Within r2SCAN+rVV10, a single Zn adatom on bare wurtzite ZnO(10-10) is found to have a nearest-neighbour distance to O at the saddle point for the most facile hop of 2.26 Å, a saddle-point height over the outermost atom of the clean surface, lowest-energy hopping path of 1.25 Å, an atoms-in-molecules (AIM) charge at the saddle point of the minimum-barrier hop of 0.35 e and an abs(μ<sub>spin</sub>) on the adatom (Hirshfeld, easiest-hop saddle) of 0.00 μ_B.